Simulation summary

When a rutile-type TiO2–SnO2 superlattice with (100) interfaces (alternating 1 and 1 cation planes, zero stress) is calculated with PBEsol (remark: not checked against measurements), the formation energy from 0.5 rutile TiO2 and 0.5 rutile SnO2 is 52.7 meV per formula unit.